molybdenum in Im-3m, He–vacancy complex, nearest neighbors of He: 14 Mo by r2SCAN (remark: rough, from a coarse k-mesh) → defect relaxation volume -3.1 Å^3
zinc-blende gallium monophosphide, phosphorus antisite on the gallium site, most stable configuration of each charge state by r2SCAN (remark: not checked against measurements) → relaxation volume (charge state +2, electron reservoir at the VBM) -1.2 Å^3, ΔV_rel (q = +2, E_F = E_C) -7.3 Å^3, change in formation energy per unit tensile biaxial strain in the (001) plane for charge state +2 with the Fermi level at the valence band maximum 7 meV/%, strain derivative of the defect formation energy under uniaxial tension along [110], charge state +2, Fermi level at the VBM 4 meV/%